Simulation summary

We ran r2SCAN+U on monoclinic SnCr2K2O6 [C2/m] and found that its distance to the convex hull is 0.0 meV/atom, its density ρ is 4.39 g/cm^3 and its ΔEf with SOC is -2.142 eV/atom.
When Sr5Zn2Ga [I4/mcm] is calculated with DFT-r2SCAN, the bulk elastic modulus is 24 GPa.
We ran r2SCAN+rVV10 on Rb2CdBr3Cl [Immm] and found that its energy offset between the first and second valence bands is 0.01 eV.
When LaMg2InGa [I4mm] is calculated with DFT-r2SCAN, the La 5d projected DOS at the Fermi level (states/eV per La atom) is 0.69, the La 4f projected DOS at the Fermi level (states/eV per La atom) is 0.057, the In 5s projected DOS at the Fermi level (states/eV per In atom) is 0.014, the In 5p projected DOS at the Fermi level (states/eV per In atom) is 0.35, the Ga 4s projected DOS at the Fermi level (states/eV per Ga atom) is 0.014 and the Ga 4p projected DOS at the Fermi level (states/eV per Ga atom) is 0.23.
When triclinic C20H30N2O6P2 [P-1] is calculated with r2SCAN+rVV10, the B/G ratio is 2.49, the vl is 3.87 km/s, the transverse sound velocity is 1.98 km/s, the mean acoustic wave velocity is 2.22 km/s, the θD is 317 K and the amorphous limit of the lattice thermal conductivity is 1.0 W/m-K.
When tetragonal Co4LaBaP4 [P4/mmm] is calculated with DFT-r2SCAN, the ⟨V_Bader⟩(Ba) is 24.8 Å3, the ⟨V_Bader⟩(La) is 21.1 Å3, the ⟨V_Bader⟩(Co) is 11.6 Å3 and the ⟨V_Bader⟩(P) is 19.3 Å3.
We ran r2SCAN+U+rVV10 shifted to the HSE06 gap on triclinic Ti3IBr7 [P1] and found that its refractive index extrapolated to infinite wavelength is 2.24, its high-frequency dielectric constant ε∞ is 5.03, its refractive index at 589 nm is 2.09, its long-wavelength birefringence is 0.350, its Δn at 589 nm is 0.271 and its energy at which direct absorption first reaches 1 per micrometre is 1.49 eV.
In experiments on Li2O2 (P63/mmc), the density is 2.297 g/cm³. We ran DFT-r2SCAN on orthorhombic lithium peroxide [Immm] and found that its distance to the convex hull is 51 meV/atom, its crystal binding energy relative to isolated atoms is 3.69 eV/atom and its density ρ is 2.26 g/cm^3.